Relaxed structures from a DFT study of Si substituting for Hf at the (011) twin boundary in monoclinic HfO2

They can include metastable forms and reference structures, such as a clean host or a free molecule. Learned potentials proposed many of the starting structures, and made any amorphous part.

A periodic cell (108 Hf and 216 O atoms), relaxed in r2SCAN:
324
Lattice="9.3556 -7.3571 0 5.9847 7.3571 0 -0.0218 0.1695 32.8333" pbc="T T T"
O 5.902 -1.502 0.392
O 11.016 -1.502 0.392
O 6.774 5.855 0.392
Hf 8.983 -4.545 0.706
O 3.168 -2.44 0.725
O 8.282 -2.44 0.725
O 2.975 1.42 0.693
O 8.088 1.42 0.693
O 13.202 1.42 0.693
Hf 4.741 2.812 0.706
Hf 9.854 2.812 0.706
O 4.04 4.917 0.725
Hf 4.281 -0.399 0.915
Hf 9.395 -0.399 0.915
Hf 14.508 -0.399 0.915
O 5.575 -3.949 1.606
O 10.688 -3.949 1.606
O 6.446 3.409 1.606
O 9.506 -6.254 1.952
O 5.264 1.103 1.952
O 10.377 1.103 1.952
Hf 6.732 -2.322 2.228
Hf 11.845 -2.323 2.228
Hf 7.603 5.035 2.228
O 2.661 -0.387 2.473
O 7.774 -0.387 2.473
O 12.888 -0.387 2.473
O 7.863 -4.173 2.644
Hf 2.017 1.647 2.613
Hf 7.131 1.647 2.613
Hf 12.244 1.647 2.613
O 3.621 3.184 2.644
O 8.734 3.184 2.644
O 4.966 -1.411 2.75
O 10.079 -1.411 2.75
O 5.837 5.946 2.75
O 10.285 -4.971 4.187
O 6.042 2.386 4.187
O 11.156 2.386 4.187
O 7.36 -2.245 4.273
O 12.473 -2.245 4.273
Hf 3.847 -0.765 4.318
Hf 8.96 -0.765 4.318
Hf 14.074 -0.765 4.318
O 8.231 5.112 4.274
O 3.183 1.274 4.439
O 8.296 1.274 4.439
O 13.41 1.274 4.439
Hf 8.504 -4.114 4.681
Hf 4.262 3.243 4.681
Hf 9.376 3.243 4.681
O 4.55 -2.525 5.27
O 9.663 -2.525 5.27
O 0.451 -0.165 5.291
O 5.564 -0.165 5.291
O 10.678 -0.165 5.291
O 5.421 4.832 5.27
Hf 1.609 1.397 5.924
Hf 6.723 1.398 5.924
Hf 11.836 1.397 5.924
O 6.941 -4.009 6.192
Hf 6.291 -1.974 6.203
Hf 11.405 -1.974 6.203
O 2.699 3.348 6.192
O 7.813 3.348 6.192
Hf 7.163 5.383 6.203
O 2.74 -0.498 6.332
O 7.853 -0.498 6.332
O 12.967 -0.498 6.332
O 9.244 -4.997 6.504
O 5.002 2.36 6.504
O 10.115 2.36 6.504
O 5.102 -1.439 7.786
O 10.215 -1.439 7.786
O 5.973 5.918 7.786
O 2.249 1.443 7.965
O 7.363 1.443 7.965
O 12.476 1.443 7.965
Hf 8.061 -4.444 8.056
O 7.425 -2.4 8.14
O 12.538 -2.4 8.14
Hf 3.819 2.914 8.056
Hf 8.932 2.914 8.056
O 8.296 4.957 8.14
Hf 3.392 -0.449 8.351
Hf 8.506 -0.449 8.351
Hf 13.619 -0.449 8.351
O 8.825 -6.243 8.893
O 4.583 1.114 8.893
O 9.696 1.114 8.892
O 9.74 -3.87 9.124
O 5.498 3.487 9.124
O 10.612 3.487 9.124
Hf 5.839 -2.309 9.585
Hf 10.953 -2.31 9.585
Hf 6.71 5.048 9.585
O 1.825 -0.361 9.841
O 6.939 -0.361 9.841
O 12.052 -0.361 9.841
Hf 10.513 -5.7 9.913
Hf 6.271 1.658 9.913
Hf 11.384 1.658 9.913
O 6.975 -4.227 10.015
O 2.733 3.13 10.015
O 7.846 3.13 10.015
O 4.191 -1.234 10.188
O 9.305 -1.234 10.188
O 5.063 6.123 10.188
O 9.292 -5.354 11.524
O 5.051 2.004 11.524
O 10.164 2.004 11.524
O 6.462 -2.269 11.616
O 11.575 -2.269 11.616
O 7.333 5.089 11.616
Hf 2.91 -0.821 11.703
Hf 8.024 -0.821 11.703
Hf 13.137 -0.821 11.703
O 2.297 1.239 11.816
O 7.411 1.239 11.816
O 12.524 1.239 11.816
Hf 7.633 -4.226 12.019
Hf 3.391 3.131 12.019
Hf 8.504 3.131 12.02
O 3.717 -2.651 12.439
O 8.831 -2.651 12.438
O 4.588 4.706 12.439
O 4.363 -0.268 13.155
O 9.476 -0.269 13.157
O 14.59 -0.269 13.157
Hf 10.115 -6.036 13.368
Hf 5.872 1.321 13.368
Hf 10.986 1.321 13.368
O 6.088 -4.071 13.486
O 11.202 -4.071 13.486
O 1.74 -0.575 13.528
O 6.854 -0.575 13.528
O 11.967 -0.575 13.528
O 6.959 3.286 13.486
Hf 5.33 -2.096 13.602
Hf 10.444 -2.096 13.602
Hf 6.202 5.261 13.602
O 8.487 -4.976 13.905
O 4.245 2.381 13.905
O 9.359 2.381 13.905
O 3.982 -2.437 15.197
O 9.095 -2.438 15.196
O 4.853 4.92 15.197
O 6.581 -2.234 15.336
O 11.695 -2.233 15.336
Hf 2.919 -0.585 15.274
Hf 8.033 -0.585 15.274
Hf 13.147 -0.585 15.274
O 1.902 1.408 15.281
O 7.016 1.408 15.281
O 12.129 1.408 15.281
O 7.453 5.124 15.337
Hf 7.344 -4.164 15.361
Hf 3.102 3.193 15.361
Hf 8.215 3.193 15.361
O 4.797 -0.122 15.894
O 9.91 -0.122 15.895
O 15.023 -0.121 15.895
O 8.476 -4.921 16.809
O 4.234 2.436 16.809
O 9.348 2.436 16.809
O 6.096 -3.982 17.141
O 11.21 -3.983 17.141
Hf 5.394 -1.878 17.116
Hf 10.507 -1.877 17.117
O 2.046 -0.488 17.104
O 7.159 -0.488 17.104
O 12.273 -0.488 17.103
O 6.968 3.375 17.141
Hf 6.265 5.48 17.117
Hf 10.098 -6.022 17.326
Hf 5.856 1.335 17.326
Hf 10.97 1.335 17.326
O 3.692 -2.467 18.031
O 8.805 -2.467 18.03
O 4.563 4.89 18.031
O 4.865 -0.161 18.348
O 9.979 -0.161 18.35
O 15.092 -0.161 18.35
Hf 7.645 -4.087 18.642
Hf 3.403 3.27 18.642
Hf 8.516 3.27 18.643
O 2.359 1.336 18.886
O 7.472 1.337 18.885
O 12.586 1.336 18.885
Hf 3.001 -0.694 19.026
Hf 8.114 -0.694 19.026
Hf 13.228 -0.694 19.026
O 6.512 -2.227 19.06
O 11.625 -2.227 19.059
O 7.383 5.13 19.059
O 9.405 -5.008 19.165
O 5.162 2.349 19.165
O 10.276 2.349 19.165
O 4.095 -1.394 20.605
O 9.208 -1.394 20.605
O 4.966 5.963 20.605
Hf 10.528 -5.619 20.736
O 7.015 -4.145 20.687
Hf 6.286 1.738 20.736
Hf 11.399 1.738 20.736
O 2.772 3.212 20.687
O 7.886 3.212 20.687
O 1.834 -0.299 20.859
O 6.947 -0.299 20.859
O 12.06 -0.299 20.859
Hf 5.869 -2.267 21.097
Hf 10.982 -2.267 21.097
Hf 6.74 5.09 21.097
O 8.819 -6.209 21.734
O 9.815 -3.849 21.664
O 4.577 1.149 21.735
O 9.69 1.149 21.734
O 5.573 3.508 21.663
O 10.686 3.508 21.664
Hf 3.406 -0.408 22.343
Hf 8.52 -0.408 22.343
Hf 13.633 -0.408 22.343
Hf 8.083 -4.388 22.62
O 7.428 -2.357 22.605
O 12.541 -2.357 22.605
Hf 3.841 2.969 22.62
Hf 8.954 2.969 22.62
O 8.299 5 22.605
O 2.277 1.499 22.752
O 7.391 1.499 22.752
O 12.504 1.499 22.752
O 5.115 -1.391 22.923
O 10.228 -1.391 22.923
O 5.986 5.966 22.923
O 9.277 -4.878 24.207
O 5.035 2.48 24.206
O 10.149 2.479 24.206
O 2.761 -0.435 24.382
O 7.874 -0.435 24.382
O 12.988 -0.435 24.382
Hf 6.305 -1.9 24.476
Hf 11.418 -1.9 24.476
Hf 7.176 5.457 24.476
O 6.944 -3.939 24.566
O 2.701 3.418 24.566
O 7.815 3.418 24.566
Hf 1.619 1.469 24.769
Hf 6.732 1.469 24.769
Hf 11.846 1.469 24.769
O 0.417 -0.089 25.284
O 5.53 -0.089 25.284
O 10.644 -0.089 25.284
O 4.637 -2.461 25.571
O 9.75 -2.461 25.571
O 5.508 4.896 25.571
Hf 8.528 -4.016 26.008
Hf 4.286 3.341 26.008
Hf 9.399 3.341 26.008
Hf 3.854 -0.621 26.33
Hf 8.967 -0.621 26.33
Hf 14.081 -0.621 26.33
O 3.181 1.393 26.257
O 8.295 1.393 26.257
O 13.408 1.393 26.257
O 7.392 -2.087 26.438
O 12.505 -2.087 26.438
O 8.263 5.27 26.438
O 10.163 -5.111 26.611
O 5.921 2.246 26.611
O 11.034 2.246 26.611
O 5.077 -0.93 27.942
O 10.19 -0.93 27.942
O 5.948 6.427 27.942
O 7.898 -4.042 28.034
O 3.656 3.316 28.034
O 8.77 3.316 28.034
Hf 2.093 1.872 28.125
Hf 7.207 1.872 28.125
Hf 12.32 1.872 28.125
O 2.709 -0.183 28.24
O 7.823 -0.183 28.24
O 12.936 -0.183 28.24
Hf 6.725 -2.072 28.438
Hf 11.838 -2.072 28.437
Hf 7.596 5.285 28.437
O 5.522 -3.645 28.841
O 10.635 -3.645 28.841
O 6.393 3.712 28.841
O 10.004 -6.022 29.595
O 5.762 1.335 29.595
O 10.875 1.335 29.595
Hf 4.242 -0.252 29.786
Hf 9.355 -0.252 29.786
Hf 14.469 -0.252 29.786
O 3.156 -2.217 29.903
O 8.269 -2.216 29.903
O 13.383 -2.217 29.903
O 7.509 -5.711 29.951
Hf 9.028 -4.191 30.021
O 3.267 1.646 29.951
O 8.381 1.646 29.951
Hf 4.786 3.166 30.021
Hf 9.9 3.166 30.021
O 5.867 -1.316 30.32
O 10.981 -1.316 30.32
O 6.738 6.041 30.32
O 5.264 -3.834 31.61
O 10.377 -3.834 31.61
O 6.135 3.524 31.61
O 3.099 -0.322 31.697
O 8.212 -0.322 31.697
O 13.326 -0.322 31.697
Hf 2.082 1.672 31.695
Hf 7.195 1.672 31.695
Hf 12.309 1.672 31.695
O 7.777 -4.037 31.755
Hf 7.013 -2.107 31.781
Hf 12.127 -2.107 31.781
O 3.535 3.32 31.755
O 8.648 3.32 31.755
Hf 7.885 5.25 31.781
O 9.561 -6.139 32.331
O 5.319 1.218 32.331
O 10.432 1.218 32.331

A periodic cell (107 Hf, 216 O and 1 Si atoms), relaxed in r2SCAN:
324
Lattice="9.3556 -7.3571 0 5.9847 7.3571 0 -0.0218 0.1695 32.8333" pbc="T T T"
O 5.892 -1.491 0.396
O 11.006 -1.49 0.396
O 6.763 5.865 0.397
Hf 8.968 -4.532 0.735
O 3.156 -2.426 0.738
O 8.27 -2.426 0.737
O 2.971 1.428 0.706
O 8.083 1.429 0.707
O 13.197 1.428 0.706
Hf 4.726 2.825 0.736
Hf 9.839 2.826 0.736
O 4.028 4.931 0.739
Hf 4.273 -0.39 0.932
Hf 9.387 -0.389 0.931
Hf 14.501 -0.389 0.932
O 5.569 -3.942 1.616
O 10.683 -3.942 1.616
O 6.439 3.415 1.619
O 9.5 -6.247 1.963
O 5.256 1.109 1.964
O 10.371 1.11 1.964
Hf 6.724 -2.312 2.245
Hf 11.838 -2.312 2.245
Hf 7.595 5.045 2.247
O 2.652 -0.381 2.488
O 7.765 -0.381 2.486
O 12.879 -0.38 2.488
Hf 2.009 1.651 2.635
Hf 7.12 1.651 2.637
Hf 12.235 1.652 2.636
O 7.856 -4.17 2.658
O 3.614 3.186 2.66
O 8.726 3.186 2.66
O 4.958 -1.403 2.762
O 10.071 -1.401 2.76
O 5.831 5.959 2.764
O 10.273 -4.979 4.206
O 6.028 2.375 4.211
O 11.144 2.382 4.207
O 7.351 -2.245 4.288
O 12.465 -2.245 4.288
Hf 3.839 -0.766 4.343
Hf 8.954 -0.764 4.341
Hf 14.065 -0.765 4.345
O 8.222 5.111 4.29
O 3.173 1.272 4.461
O 8.286 1.272 4.46
O 13.401 1.273 4.46
Hf 8.496 -4.113 4.708
Hf 4.253 3.241 4.711
Hf 9.366 3.24 4.71
O 4.543 -2.528 5.286
O 9.659 -2.526 5.278
O 0.435 -0.167 5.331
O 5.553 -0.169 5.319
O 10.667 -0.167 5.317
O 5.416 4.827 5.28
Hf 1.602 1.397 5.956
Hf 6.715 1.393 5.961
Hf 11.828 1.395 5.957
O 6.933 -4.015 6.211
Hf 6.283 -1.982 6.23
Hf 11.396 -1.979 6.231
O 2.693 3.344 6.212
O 7.801 3.339 6.212
Hf 7.151 5.375 6.235
O 2.73 -0.507 6.353
O 7.843 -0.507 6.356
O 12.957 -0.508 6.353
O 9.243 -4.982 6.528
O 4.995 2.356 6.54
O 10.104 2.356 6.53
O 5.1 -1.45 7.811
O 10.203 -1.456 7.809
O 5.946 5.876 7.814
O 2.25 1.438 7.989
O 7.347 1.436 8.001
O 12.47 1.434 7.988
Hf 8.053 -4.465 8.092
Hf 3.813 2.9 8.1
Hf 8.92 2.898 8.093
O 7.413 -2.419 8.17
O 12.526 -2.412 8.165
O 8.281 4.942 8.158
Hf 3.385 -0.458 8.374
Hf 8.486 -0.456 8.382
Hf 13.601 -0.454 8.386
O 8.832 -6.266 8.891
O 9.683 1.097 8.93
O 4.564 1.101 8.967
O 9.717 -3.887 9.185
O 5.469 3.47 9.203
O 10.601 3.468 9.159
Hf 5.837 -2.33 9.613
Hf 10.946 -2.317 9.61
Hf 6.696 5.041 9.615
O 1.813 -0.387 9.842
O 6.93 -0.366 9.878
O 12.048 -0.359 9.872
Hf 10.493 -5.721 9.975
Hf 6.248 1.648 10.015
Hf 11.352 1.635 9.994
O 2.706 3.136 10.044
O 7.826 3.13 10.05
O 6.949 -4.262 10.062
O 4.173 -1.287 10.19
O 9.284 -1.276 10.193
O 5.051 6.12 10.224
O 9.215 -5.456 11.546
O 11.617 -2.239 11.646
O 5.041 2.013 11.645
O 10.145 2.001 11.572
O 6.475 -2.264 11.657
Hf 2.936 -0.809 11.707
Hf 8.065 -0.808 11.734
O 7.347 5.104 11.662
Hf 13.155 -0.816 11.764
O 2.316 1.194 11.801
O 7.412 1.229 11.879
O 12.48 1.176 11.95
Hf 3.378 3.157 12.031
Hf 7.621 -4.237 12.063
Hf 8.51 3.128 12.051
O 3.714 -2.624 12.542
O 8.819 -2.646 12.536
O 4.627 4.712 12.499
O 9.672 -0.354 12.967
O 4.495 -0.28 12.99
O 14.644 -0.293 13.139
O 11.052 -4.173 13.219
Hf 10.081 -6.029 13.454
O 6.059 -4.082 13.527
Hf 10.898 1.208 13.528
Hf 5.771 1.296 13.54
O 6.925 3.257 13.531
Hf 10.573 -2.241 13.615
Hf 5.42 -2.091 13.579
O 1.852 -0.542 13.624
O 6.971 -0.549 13.63
Hf 6.29 5.253 13.585
O 12.095 -0.727 13.797
O 8.493 -4.837 13.898
O 9.385 2.513 13.888
O 4.173 2.614 14.029
O 6.716 -2.29 15.344
Hf 3.003 -0.492 15.315
Hf 8.139 -0.49 15.32
Hf 13.486 -0.345 15.316
O 7.591 5.049 15.344
O 9.318 -6.773 15.363
Hf 7.314 -4.211 15.359
O 11.836 -3.02 15.351
O 4.199 -2.17 15.367
O 9.393 -2.158 15.365
O 4.854 0.449 15.388
O 9.925 0.476 15.376
O 7.117 1.425 15.353
O 12.239 1.42 15.361
O 2.198 1.584 15.362
Si 3.247 2.883 15.361
Hf 8.225 3.131 15.356
O 5.118 5.27 15.368
O 4.185 2.632 16.693
O 8.519 -4.811 16.817
O 9.408 2.54 16.828
O 12.153 -0.72 16.903
Hf 10.602 -2.211 17.092
Hf 5.448 -2.059 17.122
O 1.929 -0.531 17.058
O 7.042 -0.544 17.057
Hf 6.32 5.287 17.116
Hf 10.111 -6.015 17.242
O 6.086 -4.052 17.197
Hf 10.917 1.223 17.181
Hf 5.793 1.308 17.173
O 6.949 3.281 17.188
O 11.076 -4.142 17.503
O 14.734 -0.27 17.64
O 4.605 -0.264 17.826
O 9.757 -0.339 17.814
O 3.754 -2.599 18.187
O 8.861 -2.619 18.198
O 4.666 4.741 18.225
Hf 7.657 -4.201 18.647
Hf 3.408 3.197 18.676
Hf 8.539 3.165 18.654
O 12.504 1.205 18.767
O 7.433 1.252 18.834
Hf 13.193 -0.777 18.934
O 2.34 1.218 18.908
Hf 2.975 -0.772 18.996
Hf 8.1 -0.772 18.967
O 6.514 -2.231 19.062
O 11.658 -2.207 19.075
O 5.063 2.05 19.08
O 7.382 5.139 19.052
O 9.239 -5.427 19.175
O 10.157 2.021 19.152
O 4.203 -1.216 20.535
O 9.318 -1.199 20.529
O 5.085 6.194 20.496
Hf 10.515 -5.676 20.723
O 6.971 -4.229 20.657
Hf 6.271 1.695 20.683
Hf 11.375 1.681 20.706
O 2.727 3.166 20.674
O 7.845 3.163 20.665
O 1.837 -0.339 20.889
O 6.954 -0.318 20.854
O 12.072 -0.312 20.861
Hf 5.855 -2.292 21.084
Hf 10.964 -2.279 21.089
Hf 6.714 5.08 21.082
O 9.713 -3.84 21.471
O 5.467 3.519 21.458
O 10.596 3.515 21.496
O 4.622 1.149 21.815
O 8.89 -6.217 21.89
O 9.743 1.144 21.855
Hf 3.41 -0.397 22.33
Hf 8.512 -0.395 22.321
Hf 13.629 -0.392 22.316
O 7.417 -2.364 22.546
Hf 8.086 -4.394 22.618
O 12.529 -2.357 22.55
Hf 3.844 2.971 22.61
Hf 8.951 2.968 22.616
O 8.284 4.995 22.557
O 2.288 1.518 22.744
O 7.386 1.517 22.732
O 12.508 1.515 22.744
O 5.063 -1.489 22.911
O 10.167 -1.494 22.912
O 5.913 5.845 22.904
O 9.324 -4.77 24.187
O 5.075 2.568 24.177
O 10.186 2.572 24.186
O 2.742 -0.437 24.359
O 7.855 -0.435 24.356
O 12.968 -0.436 24.357
Hf 6.294 -1.893 24.462
Hf 11.406 -1.891 24.461
Hf 7.16 5.463 24.455
O 6.956 -3.918 24.555
O 2.714 3.441 24.554
O 7.823 3.436 24.554
Hf 1.611 1.485 24.759
Hf 6.725 1.482 24.756
Hf 11.837 1.483 24.759
O 0.377 -0.066 25.204
O 5.495 -0.066 25.215
O 10.608 -0.065 25.216
O 4.656 -2.44 25.607
O 9.772 -2.437 25.614
O 5.527 4.917 25.606
Hf 8.53 -3.987 26.007
Hf 4.287 3.367 26.004
Hf 9.399 3.367 26.005
O 3.171 1.411 26.23
O 8.285 1.411 26.232
O 13.399 1.412 26.231
Hf 3.85 -0.603 26.327
Hf 8.965 -0.601 26.329
Hf 14.077 -0.602 26.324
O 7.391 -2.058 26.428
O 12.505 -2.058 26.428
O 8.26 5.298 26.425
O 10.143 -5.125 26.599
O 5.903 2.236 26.595
O 11.016 2.237 26.599
O 5.082 -0.888 27.929
O 10.196 -0.884 27.931
O 5.954 6.472 27.927
O 7.885 -4.024 28.023
O 3.643 3.332 28.02
O 8.755 3.333 28.022
Hf 2.083 1.892 28.12
Hf 7.196 1.892 28.119
Hf 12.31 1.892 28.12
O 2.709 -0.159 28.232
O 7.823 -0.158 28.234
O 12.937 -0.158 28.233
Hf 6.715 -2.052 28.434
Hf 11.829 -2.051 28.433
Hf 7.586 5.305 28.432
O 5.501 -3.621 28.811
O 10.615 -3.621 28.81
O 6.372 3.736 28.809
O 9.994 -6 29.586
O 5.75 1.357 29.584
O 10.865 1.358 29.587
Hf 4.234 -0.228 29.785
Hf 9.348 -0.226 29.787
Hf 14.462 -0.227 29.785
O 3.145 -2.201 29.895
O 8.259 -2.201 29.896
O 13.372 -2.201 29.894
O 7.5 -5.684 29.952
Hf 9.03 -4.17 30.025
O 3.257 1.673 29.951
O 8.37 1.674 29.951
Hf 4.787 3.187 30.025
Hf 9.901 3.188 30.026
O 5.86 -1.297 30.313
O 10.974 -1.297 30.313
O 6.731 6.059 30.311
O 5.288 -3.805 31.581
O 10.401 -3.806 31.581
O 6.16 3.552 31.581
O 3.095 -0.306 31.695
O 8.209 -0.305 31.695
O 13.323 -0.306 31.694
Hf 2.084 1.694 31.708
Hf 7.198 1.694 31.709
Hf 12.311 1.694 31.708
O 7.792 -4.019 31.77
Hf 7.002 -2.095 31.785
Hf 12.117 -2.094 31.785
O 3.55 3.339 31.77
O 8.664 3.339 31.771
Hf 7.873 5.263 31.785
O 9.564 -6.108 32.339
O 5.322 1.25 32.339
O 10.435 1.25 32.339
